Formula	Symmetry	Case	measured	Theory	Result
Cs1 Lu3 N6 Zr2	P-3m1, trigonal	-	-	DFT-r2SCAN	ρ_calc 8.84 g/cm³; energy relative to competing phases -3 meV atom⁻¹; atomization energy per atom 6.24 eV atom⁻¹
Au3 Os1 Pd8 Sn12	P2/m, monoclinic	-	-	DFT-r2SCAN	ρ_calc 10.24 g/cm³; energy relative to competing phases 44 meV atom⁻¹; atomization energy per atom 4.09 eV atom⁻¹; Fermi-level density of states 0.40 per eV per atom
Ag1 Cu1 Pd2	R-3m, rhombohedral	-	-	r²SCAN+rVV10	ρ_calc 11.04 g/cm³; energy relative to competing phases 28 meV atom⁻¹; atomization energy per atom 4.12 eV atom⁻¹; Fermi-level density of states 0.46 per eV per atom
BaAl2As2	P63/mmc	-	-	DFT-r2SCAN	ρ_calc 4.27 g/cm³; Fermi-level density of states 0.019 per eV per atom
Be2 Cd1 Te4 Zn1	P2_1, monoclinic	-	-	r²SCAN+rVV10	ρ_calc 5.53 g/cm³; energy relative to competing phases 20 meV atom⁻¹; atomization energy per atom 3.06 eV atom⁻¹
Cs2RbCa2F7	I4/mmm	-	-	r²SCAN+rVV10	ρ_calc 4.03 g/cm³; atomization energy per atom 4.72 eV atom⁻¹
As1 Cu16 P1 Se24 Sn7 Te7 Zn8	Cm, monoclinic	-	-	HSEsol	ρ_calc 5.79 g/cm³
Cu1 F3 Mg1 P2 Sr3	P-3m1, trigonal	-	-	DFT-r2SCAN	ρ_calc 4.04 g/cm³; energy relative to competing phases 21 meV atom⁻¹; atomization energy per atom 4.50 eV atom⁻¹
Ba2PtZrO6	Fm-3m	-	-	r²SCAN+rVV10	ρ_calc 7.95 g/cm³; energy relative to competing phases -10 meV atom⁻¹; atomization energy per atom 6.10 eV atom⁻¹
In2 S1 Se2	R-3m, rhombohedral	-	-	r²SCAN+rVV10	ρ_calc 5.70 g/cm³; energy relative to competing phases 34 meV atom⁻¹; atomization energy per atom 3.43 eV atom⁻¹
Co1 Ge1 Nb1	Pnma, orthorhombic	-	-	DFT-r2SCAN	ρ_calc 8.88 g/cm³; atomization energy per atom 5.41 eV atom⁻¹; Fermi-level density of states 0.322 per eV per atom
Pt16O31	Pm	no spin	-	r²SCAN+rVV10	ρ_calc 11.87 g/cm³; atomization energy per atom 4.59 eV atom⁻¹
Ca4 Cd1 O5	C2/m, monoclinic	-	-	DFT-r2SCAN	ρ_calc 4.31 g/cm³; energy relative to competing phases 0 meV atom⁻¹; atomization energy per atom 5.20 eV atom⁻¹
Al1 In1 N2	Pmc2_1, orthorhombic	-	-	r²SCAN+rVV10	ρ_calc 5.55 g/cm³; energy relative to competing phases 36 meV atom⁻¹; atomization energy per atom 4.87 eV atom⁻¹
Ga23 Mg1 Ru8	C2/m, monoclinic	-	-	DFT-r2SCAN	ρ_calc 7.18 g/cm³; energy relative to competing phases 18 meV atom⁻¹; atomization energy per atom 4.04 eV atom⁻¹; Fermi-level density of states 0.23 per eV per atom
B1 Cs1 O2	P4_12_12, tetragonal	-	B1 Cs1 O2 (cubic): density = 3.7 g/cm³ (approximate)	r²SCAN+rVV10	ρ_calc 4.03 g/cm³; energy relative to competing phases 42 meV atom⁻¹; atomization energy per atom 5.62 eV atom⁻¹
Ba1 Ge1 I2 Sr2	C2/m, monoclinic	-	-	r²SCAN+rVV10	ρ_calc 4.39 g/cm³; energy relative to competing phases 17 meV atom⁻¹; atomization energy per atom 3.55 eV atom⁻¹
B5 I49 Nd6 Y6	C2, monoclinic	-	-	DFT-r2SCAN	ρ_calc 4.02 g/cm³; energy relative to competing phases 14 meV atom⁻¹
CaLaSb2	R-3m	-	-	DFT-r2SCAN	ρ_calc 5.15 g/cm³; energy relative to competing phases 140 meV atom⁻¹; atomization energy per atom 3.95 eV atom⁻¹; Fermi-level density of states 0.86 per eV per atom
Ca1 La1 Pt4	F-43m, cubic	-	-	DFT-r2SCAN	ρ_calc 13.73 g/cm³; energy relative to competing phases -13 meV atom⁻¹; atomization energy per atom 5.90 eV atom⁻¹; Fermi-level density of states 0.78 per eV per atom
Ni3Ga3Pb	P-3m1	-	-	DFT-r2SCAN	ρ_calc 8.98 g/cm³; atomization energy per atom 3.91 eV atom⁻¹; Fermi-level density of states 0.358 per eV per atom
GeO2	Ia-3	-	GeO2 (rutile, P42/mnm): cohesive energy = 340.9 kcal/mol; GeO2 (α, tetragonal, P42/mnm): density = 6.239 g/cm³ (293 K)	DFT-r2SCAN	ρ_calc 4.38 g/cm³; energy relative to competing phases 178 meV atom⁻¹; atomization energy per atom 4.83 eV atom⁻¹
La1 Os1 Re1 Si2	I-4m2, tetragonal	-	-	DFT-r2SCAN	ρ_calc 10.43 g/cm³; energy relative to competing phases 86 meV atom⁻¹; atomization energy per atom 6.37 eV atom⁻¹; Fermi-level density of states 0.79 per eV per atom
Bi1 O7 Tl1 Y2	P-1, triclinic	-	-	DFT-r2SCAN	ρ_calc 7.65 g/cm³; energy relative to competing phases 5 meV atom⁻¹; atomization energy per atom 5.23 eV atom⁻¹
Ag1 B1 Hg2 Se4	I-4, tetragonal	-	-	r²SCAN+rVV10	ρ_calc 7.31 g/cm³; energy relative to competing phases 49 meV atom⁻¹; atomization energy per atom 2.88 eV atom⁻¹
Ir4 Nb3 Ni1	I4/mmm, tetragonal	-	-	BEEF-vdW	ρ_calc 14.91 g/cm³; energy relative to competing phases 89 meV atom⁻¹; Fermi-level density of states 0.84 per eV per atom
Al1 Au1 S2	R-3m, rhombohedral	-	-	r²SCAN+rVV10	ρ_calc 6.25 g/cm³; energy relative to competing phases -39 meV atom⁻¹; atomization energy per atom 4.28 eV atom⁻¹
Ba1 O4 Re1	Cmcm, orthorhombic	-	-	DFT-r2SCAN	ρ_calc 7.71 g/cm³; energy relative to competing phases 53 meV atom⁻¹; atomization energy per atom 5.81 eV atom⁻¹; Fermi-level density of states 0.27 per eV per atom
Cu5CdSi8O20(OH)4	P-1	-	-	r²SCAN+U+rVV10	ρ_calc 3.78 g/cm³; energy relative to competing phases 25 meV atom⁻¹
Ag1 Te1	P-42_1m, tetragonal	-	Ag1 Te1 (empressite, Pnma): density = 7.61 g/cm³ (calculated from cell, X-ray)	r²SCAN+D4	ρ_calc 7.47 g/cm³; energy relative to competing phases 83 meV atom⁻¹; Fermi-level density of states 0.23 per eV per atom
Ag2 Mg2 O3	R-3m, rhombohedral	-	-	DFT-r2SCAN	ρ_calc 6.55 g/cm³; energy relative to competing phases 65 meV atom⁻¹; atomization energy per atom 4.22 eV atom⁻¹; Fermi-level density of states 0.31 per eV per atom
Ba2TiO4	P21/c	-	density = 5.3 g/cm³ (pycnometric)	DFT-r2SCAN	ρ_calc 5.16 g/cm³; energy relative to competing phases -22 meV atom⁻¹; atomization energy per atom 6.15 eV atom⁻¹